DFT results

[HSE06] RbPbCrF6 (space group P3): calculated least direct gap = 5.55 eV, calculated band gap with spin-orbit coupling = 5.23 eV